Crystal & Space group & System & Theory & Result \\
\hline
BrF3 & Cmc2_1, No. 36 & +3% [001] uniaxial strain, lateral dimensions fixed & r2SCAN+D3(BJ) & longest distance from Br to its first shell of neighbours 1.807 Å \\
CsSrBr3 & Pnma, No. 62 & -2.25% strain applied along the [010] axis & GGA-PBEsol & longest distance from Br to its first shell of neighbours 3.023 Å; mean transverse strain 0.717 % \\